Simulation summary

compound; space group; functional; work function φ [eV]
trigonal BPtTi(0001); #164; r²SCAN; 4.28